First-principles data

slab model of the monoclinic HfO2 (-111) surface (P21/c, free-standing, 6 cation layers), Gd-doped in the top cation layer, 2 Gd on Hf sites and 1 oxygen vacancy per 44 Å², unpassivated / r2SCAN on r2SCAN+rVV10 geometries (remark: not checked against measurements) / dopant solution energy (bixbyite Gd2O3 consumed, monoclinic HfO2 formed) -0.424 eV per Gd / doping-induced change in the vacuum level difference (dopant-side surface minus opposite surface) -1.18 eV
slab model of the monoclinic Hf0.5Zr0.5O2 (-111) surface (P21/c, free-standing, 6 cation layers), Hf and Zr in alternate planes, bare, doped with 2 Gd for Hf and 1 O vacancy per 44 Å² cell, dopants in the middle layers / LDA on r2SCAN+rVV10 geometries (remark: not checked against measurements) / dopant solution energy (bixbyite Gd2O3 consumed, monoclinic HfO2 formed) 0.639 eV per Gd / magnitude of the dopant-induced change in the vacuum potential step across the slab 0.45 eV